{"formula": "Nb5Au3", "sg": "P4/mmm", "xc": "HSE06", "computed band gap [eV]": 0.00}
{"formula": "strontium tin platinum oxide Sr2SnPtO6", "sg": "Fm-3m, cubic", "xc": "HSE06", "computed band gap [eV]": 1.50}
{"formula": "intermetallic Hf4WMn5", "sg": "P4/mmm, tetragonal", "xc": "PBEsol+DMFT", "largest lasting moment of a d shell in the paramagnet [μB]": 0.727, "largest instantaneous moment of a d shell [μB]": 2.012, "mass enhancement of the quasiparticles": 1.478}
{"formula": "ordered Ta0.25Nb0.75B", "sg": "Pm-3m, cubic", "case": "under uniaxial strain of +0.8% in the [110] direction", "xc": "HSE06", "density of states within about 0.2 eV of the Fermi level [states/eV per atom]": 0.140, "energy relative to the unstrained cell [meV/atom]": 0.874, "uniaxial stress, positive in tension [GPa]": 2.931}
{"formula": "lithium hafnium chloride LiHf2Cl6", "sg": "P-31m, trigonal", "case": "at a pressure of 1 GPa", "xc": "PBEsol", "volume [Å³/atom]": 20.5}
{"formula": "intermetallic Fe5Co3PtNi", "sg": "P4mm, tetragonal", "xc": "MS2", "volume [Å³/atom]": 11.7}
{"formula": "intermetallic Pt4Pd5", "sg": "I4/mmm, tetragonal", "case": "at a pressure of 4 GPa", "xc": "r²SCAN", "volume [Å³/atom]": 15.0}
{"formula": "K2PbSnGeSe4", "sg": "Cm", "xc": "r²SCAN", "onset of strong absorption (10 per μm) [eV]": 1.637, "reflectance at 589 nm [%]": 30.66, "refractive index at 589 nm": 3.328, "extinction coefficient at 589 nm": 0.682, "refractive index at 193 nm": 1.099, "extinction coefficient at 193 nm": 1.722}
{"formula": "triuranium silicide", "sg": "I4/mmm, tetragonal", "case": "Fmmm input geometry", "xc": "PET-OMat-S (machine-learned potential)", "elastic constant C44 [GPa]": 100.7, "Poisson's ratio (Hill average)": 0.210, "longitudinal speed of sound in a polycrystal [km/s]": 3.978, "transverse speed of sound in a polycrystal [km/s]": 2.412, "elastic Debye temperature [K]": 296.9}
{"formula": "LiCl", "sg": "P63mc", "xc": "LDA", "energy relative to the rocksalt structure [meV/atom]": 34.47}
{"formula": "intermetallic Mn2Pd2Ni3", "sg": "C2/m, monoclinic", "xc": "PBEsol", "density of states within about 0.2 eV of the Fermi level [states/eV per atom]": 0.956, "spin polarisation near the Fermi level [%]": -27.80, "largest spin moment on one atom [μB]": 3.489}
{"formula": "vanadium nitride V8N", "sg": "P42/mnm, tetragonal", "xc": "HSE06", "volume [Å³/atom]": 12.1}